First-principles data

rev-vdW-DF2 run on COS on unpassivated, bare W(110), intact molecule, surface coverage 0.88 nm^-2 (remark: at best metastable, as a reacted form is lower in r2SCAN+rVV10) finished: shortest C-W bond length between adsorbate and surface = 2.10 angstrom